DFT results

With HSE, we obtain for hydrogen on the oxygen site (HO) (next to 2 Cu) in distrontium copper trioxide (Sr2CuO3) in Immm (16.7% H-doped) a DOS near EF (about ±0.4 eV) of 0.152 states/eV per atom.